Mg/Si co-doped rocksalt Al0.67Sc0.33N with 8.33% Mg and 8.33% Si on the cation sites, cell and ions relaxed to zero stress, single Al24Sc16Si4Mg4N48 SQS cell / r2SCAN+rVV10 / average Bader charge per Al atom 2.52 e / average Bader charge per Sc atom 1.89 e / average Bader charge per Mg atom 1.71 e / average Bader charge per Si atom 3.06 e / average Bader charge per N atom -2.29 e